DFT results

- a bilayer of α-In2Se3 (fourfold side down) in AbBcA CaAbC stacking, sites lettered from the bottom, anions in capitals: optB86b-vdW (remark: not checked against measurements; rough, as the gap is nearly or fully closed; a layer's own planes slip at some shifts, so it may keep its form only by symmetry; sensitive to the choice of valence shells) energy relative to AbBcA BcCaB stacking 12.81 meV per unit cell, van der Waals gap (distance between facing atomic planes) 3.047 angstrom